First-principles data

* Fr$_{2}$CsK$_{3}$Cl$_{6}$ in C2/m, no. 12: HSE06 computed band gap 5.9 eV
* InGeGaTe$_{3}$ in P3m1, no. 156: WC density of states within about 0.2 eV of the Fermi level 0.384 states/eV per atom
* 2H-NbSe2 in P63/mmc, +4.5% shear strain between [1-100] and [0001]: r²SCAN density of states within about 0.2 eV of the Fermi level 0.925 states/eV per atom
* RbHI$_{2}$ in I4/mcm, no. 140: sX-LDA computed band gap 4.3 eV
* Pt$_{2}$AgGa in P4/mmm, no. 123: AM05 density of states within about 0.2 eV of the Fermi level 0.228 states/eV per atom, mean Fermi velocity 10.56 10⁵ m/s
* NaCaP in P4/nmm: AK13 mean electronic relative permittivity 4.292, long-wavelength refractive index (mean over directions) 2.072
* Ti$_{2}$TaNbRu$_{4}$ in P4/mmm, no. 123: optPBE-vdW volume 15 Å³ per atom
* ZnAl5 in P-1: MACE-MPA-0 (machine-learned potential) (remark: doubtful) bulk modulus 77 GPa
* SnPb$_{6}$Si in P3m1, no. 156: optB88-vdW formation energy 0.3 eV per atom
* BeZnSeTe in R3m, no. 160, uniaxial strain ε = +1.5% along [1$\bar{1}$00]: PBEsol energy relative to the unstrained cell 1.248 meV/atom, uniaxial stress, positive in tension 1.357 GPa
* NbSn2S2Se4 in P3m1: PBEsol (remark: doubtful: it includes the strain energy of another functional's geometry) formation energy -0.5 eV per atom
* HfTiMoPd in F$\bar{4}$3m, no. 216: MS1 volume 16 Å³ per atom
* chalcopyrite AuInTe$_{2}$: MACE-MPA-0 (machine-learned potential) elastic constant C44 15.94 GPa, Poisson's ratio (Hill average) 0.383, longitudinal speed of sound in a polycrystal 2.902 km/s, transverse speed of sound in a polycrystal 1.265 km/s, elastic Debye temperature 130.9 K
* BaSiF6 in Fm-3m: LDA static dielectric constant 4
* Mg3CdZn2O6 in P3m1: AM05+U computed band gap 0.9 eV
* BaPbMgO$_{2}$Br$_{2}$ in Cm, no. 8: r²SCAN (remark: without LO-TO splitting) highest zone-center phonon 584 cm⁻¹